At the DFT (LDA) level, orthorhombic Ca2Rh5B4 [No. 69] shows a depth of absorption at 30.4 nm by TDDFT of 13.3 nm, a depth of absorption at 58.4 nm by TDDFT of 7.9 nm, a reflectance at 30.4 nm by TDDFT of 1.78 % and a reflectance at 58.4 nm by TDDFT of 11.0 %.
According to DFT (LDA), ilmenite-type NaMgCl3 has a depth of absorption at 30.4 nm by TDDFT of 135.1 nm, a depth of absorption at 58.4 nm by TDDFT of 14.9 nm, a reflectance at 30.4 nm by TDDFT of 0.19 %, a reflectance at 58.4 nm by TDDFT of 6.3 % and a depth of absorption at 30.4 nm over that at 58.4 nm of 9.1.